First-principles data

Calculations on Cd2SSe (P3m1, trigonal) with GGA-PBEsol yield a ρ_calc of 5.264 g/cm^3, a nearest-neighbor distance averaged over all atoms of 2.555 Å, an a-axis lattice constant of 4.216 Å, a c-axis lattice parameter of 6.884 Å and an average distance from the Cd site to its 4 nearest neighbors of 2.583 Å.

With GGA-PBEsol, we obtain for HfRuSi (F-43m, cubic) a ρ_calc of 9.592 g/cm^3, a nearest-neighbor distance averaged over all atoms of 2.586 Å, an a-axis lattice constant of 5.972 Å and an average distance from the Hf site to its 4 nearest neighbors of 2.586 Å.

With LDA, we obtain for In2Ga3As3Bi2 (R3m, rhombohedral) a ρ_calc of 6.523 g/cm^3, a nearest-neighbor distance averaged over all atoms of 2.576 Å, an a-axis lattice constant of 4.218 Å, a c-axis lattice parameter of 53.61 Å and an average distance from the Bi site to its 4 nearest neighbors of 2.786 Å.

With GGA-PBEsol, we obtain for CdZn3Se4 (P-43m, cubic) (+0.8% biaxial strain in the (001) plane) a ρ_calc of 5.423 g/cm^3, a nearest-neighbor distance averaged over all atoms of 2.477 Å, a distance from cadmium to the closest atom in its first coordination shell of 2.609 Å, a longest center-to-vertex distance in the Cd coordination polyhedron of 2.609 Å and an ε_⊥ (normal to the (001) plane) of -1.020 %.

In experiments on LiInS2 (orthorhombic, Pna21), the density is 3.54 g/cm³. With GGA-PBEsol, we obtain for LiInS2 (P3m1) a ρ_calc of 3.447 g/cm^3, a nearest-neighbor distance averaged over all atoms of 2.399 Å, an a-axis lattice constant of 3.975 Å and an average distance from the In site to its 4 nearest neighbors of 2.499 Å.

With GGA-PBE, we obtain for Li16Sb2N8O (R-3, rhombohedral) a ρ_calc of 3.002 g/cm^3, a nearest-neighbor distance averaged over all atoms of 2.019 Å, an a-axis lattice constant of 6.010 Å, a c-axis lattice parameter of 25.60 Å and an average distance from the Sb site to its 4 nearest neighbors of 2.032 Å.

Calculations on MgCd3Zn2O6 (P3m1, trigonal) (P3m1 order with 0% unlike pairs) with GGA-PBE yield a ρ_calc of 5.570 g/cm^3, a nearest-neighbor distance averaged over all atoms of 2.062 Å, an a-axis lattice constant of 3.447 Å and a c-axis lattice parameter of 34.08 Å.

With GGA-PBEsol, we obtain for SnPbGe2 (P-4m2) a ρ_calc of 6.512 g/cm^3, a nearest-neighbor distance averaged over all atoms of 2.678 Å, an a-axis lattice constant of 4.392 Å, a c-axis lattice parameter of 6.227 Å and an average distance from the Pb site to its 4 nearest neighbors of 2.720 Å.

With GGA-PBEsol, we obtain for TaGe (F-43m) a ρ_calc of 8.678 g/cm^3, a nearest-neighbor distance averaged over all atoms of 2.507 Å, an a-axis lattice constant of 5.790 Å and an average distance from the Ta site to its 4 nearest neighbors of 2.507 Å.

Measurements on HgPSe3 (monoclinic, C2/c) find a density of 6.2 g/cm³ (calculated from X-ray cell). With PBE+D3(BJ), we obtain for HgPSe3 (C2/m) a ρ_calc of 6.208 g/cm^3, a nearest-neighbor distance averaged over all atoms of 2.323 Å, an a-axis lattice constant of 6.607 Å, a lattice parameter b of 11.35 Å, a c-axis lattice parameter of 7.050 Å and a β angle of the conventional unit cell of 108.6 deg.

Calculations on Ba3HfPb2O9 (P4/mmm) with r²SCAN yield a ρ_calc of 8.295 g/cm^3, a nearest-neighbor distance averaged over all atoms of 2.282 Å, an a-axis lattice constant of 4.248 Å, a c-axis lattice parameter of 12.74 Å and an average distance from the Pb site to its 6 nearest neighbors of 2.138 Å.

Calculations on MgCdZn2O4 (P3m1, trigonal) (P3m1 order with 10% unlike pairs) with GGA-PBEsol yield a ρ_calc of 5.344 g/cm^3, a nearest-neighbor distance averaged over all atoms of 1.991 Å, an a-axis lattice constant of 3.311 Å and a c-axis lattice parameter of 21.70 Å.